We ran transition-state theory on optB88-vdW//r²SCAN+rVV10 on the reaction MoCl5 → MoCl4* + Cl* at a full inhibitor layer of 1-octanethiol (bound by OctSH + OH* → C8H17S* + H2O; 4.5 per nm²) on a-Al₂O₃ slab with 7.2 surface OH per nm² (supercell area 1.11 nm², p_gas = 10 Pa) (remark: not checked against measurements; from a constrained structure, not a true saddle; one patch of a glass that a learned potential made; the final products' energy is unknown; the slab has a lower form; with estimated vibrations) and found that its lg(r_net / s⁻¹) per site, competing pathways excluded, T = 250 °C is -26.2, its lg(r_net / s⁻¹) per site, competing pathways excluded, T = 400 °C is -20.9 and its lg(r_net / s⁻¹) per site, competing pathways excluded, T = 550 °C is -17.5.
We ran transition-state theory on r²SCAN+rVV10 on the reaction [C2H3O2]* + Hf(OtBu)4 → OtBu* + [C2H3O2]Hf(OtBu)3* (Hf(OtBu)4 = tetrakis(tert-butoxo)hafnium) at a full inhibitor layer of acetic acid (bound by AcOH → C2H3O2* + ½ H2; 7.4 per nm²), less one molecule per cell, on bare tungsten(110) (supercell area 1.48 nm², p_gas = 10 Pa) (remark: not checked against measurements; from a constrained structure, not a true saddle; the final products' energy is unknown; with estimated vibrations) and found that its lg(r_net / s⁻¹) per site, competing pathways excluded, T = 150 °C is -76.7, its lg(r_net / s⁻¹) per site, competing pathways excluded, T = 250 °C is -63.5 and its lg(r_net / s⁻¹) per site, competing pathways excluded, T = 350 °C is -54.4.
When the reaction O-H* + WCl5 → O-WCl4* + HCl at a full inhibitor layer of (dimethylamino)trimethylsilane (bound by SiMe3(NMe2) + H* → SiC3H9* + C2H7N; 2.8 per nm²) on amorphous SiO2 with 4.1 OH per nm² (1.45 nm² cell, gas at 10 Pa) is calculated with transition-state theory on r²SCAN+rVV10 (remark: not checked against measurements; one patch of a glass that a learned potential made; the slab has a lower form; with estimated vibrations), the lg(r_net / s⁻¹) per site, competing pathways excluded, T = 250 °C is -16.1, the lg(r_net / s⁻¹) per site, competing pathways excluded, T = 400 °C is -12.6 and the lg(r_net / s⁻¹) per site, competing pathways excluded, T = 550 °C is -10.3.
We ran transition-state theory on optB88-vdW//r²SCAN+rVV10 on the reaction N-H* + HfCp(NMe2)3 → N-Hf(C5H5)(NMe2)2* + HNMe2 (HfCp(NMe2)3 = (cyclopentadienyl)tris(dimethylamido)hafnium) at a full inhibitor layer of butyltrihydroxysilane (bound by Si(nBu)(OH)3 + NH2* → SiC4H11O3* + NH3; 3.4 per nm²) on a-Si₃N₄ surface bearing 4.3 NH₂ groups and 4.3 NH groups per nm² (supercell area 1.16 nm², p_gas = 10 Pa) (remark: not checked against measurements; from a constrained structure, not a true saddle; its edge-sharing tetrahedra may be unusually reactive; one patch of a glass that a learned potential made; the final products' energy is unknown; the slab has a lower form; with estimated vibrations) and found that its lg(r_net / s⁻¹) per site, competing pathways excluded, T = 150 °C is -76.7, its lg(r_net / s⁻¹) per site, competing pathways excluded, T = 250 °C is -62.9 and its lg(r_net / s⁻¹) per site, competing pathways excluded, T = 350 °C is -53.4.
We ran transition-state theory on r²SCAN+rVV10 on the reaction toluidine → C7H8N* + H* (by C-H scission; toluidine = p-toluidine) on bare ruthenium(0001) (supercell area 1.01 nm², p_gas = 10 Pa) (remark: this method missed its lab check on sticking probabilities; assumes that the H is carried off) and found that its lg(r_net / s⁻¹) per site, competing pathways excluded, T = 150 °C is 4.2, its lg(r_net / s⁻¹) per site, competing pathways excluded, T = 250 °C is 4.3, its lg(r_net / s⁻¹) per site, competing pathways excluded, T = 350 °C is 4.3 and its lg(r_net / s⁻¹) per site, competing pathways excluded, T = 450 °C is 4.3.
When the reaction O-H* + MoCl5 → O-MoCl4* + HCl at a full inhibitor layer of butanethiol (bound by BuSH + OH* → C4H9S* + H2O; 3.3 per nm²) on a-HfO₂ slab with 6.7 surface OH per nm² (supercell area 1.19 nm², p_gas = 10 Pa) is calculated with transition-state theory on HSE06-D3(BJ)//r²SCAN+rVV10 (remark: not checked against measurements; from a constrained structure, not a true saddle; one patch of a glass that a learned potential made; the products lie above the transition state; with estimated vibrations), the lg(r_net / s⁻¹) per site, competing pathways excluded, T = 250 °C is -1.8, the lg(r_net / s⁻¹) per site, competing pathways excluded, T = 400 °C is -0.9 and the lg(r_net / s⁻¹) per site, competing pathways excluded, T = 550 °C is -1.1.
When the reaction iPrOH → C3H7O* + H* (by C-H scission; iPrOH = isopropanol) on bare copper(111) (supercell area 0.88 nm², p_gas = 10 Pa) is calculated with transition-state theory on rev-vdW-DF2//r²SCAN+rVV10 (remark: this method missed its lab check on sticking probabilities; a structure isn't fully relaxed; assumes that the H is carried off; with estimated vibrations), the lg(r_net / s⁻¹) per site, competing pathways excluded, T = 150 °C is -7.8, the lg(r_net / s⁻¹) per site, competing pathways excluded, T = 250 °C is -6.1, the lg(r_net / s⁻¹) per site, competing pathways excluded, T = 350 °C is -5.0 and the lg(r_net / s⁻¹) per site, competing pathways excluded, T = 450 °C is -4.2.